DFT results

Task: estimate the optB88-vdW result for Ge3Se in Cmcm (remark: doubtful: it includes the strain energy of another functional's geometry).
Answer: ΔEf 0.20 eV/atom